Q³ α-cristobalite SiO2(101) surface (4.9 SiOH nm⁻²), band of the bend of OH bonded to Hf and Si (one mode per cell) at the reacting site after the step La-O-H* + HfCl4 → La-O-HfCl3* + HCl (earlier: LaCp3 binds at O-H and loses Cp as CpH, then H2O replaces the grafted group's Cp with OH, releasing CpH (twice)), cell covering 1.6 square nanometres by r²SCAN+rVV10 (remark: not checked against measurements; the product may have lower forms) → IR intensity per cell with the field normal to the surface 240 km/mol